Simulation summary

MnAg5Al in P4/mmm by HSE06 hybrid DFT -> calculated band gap 0.0 eV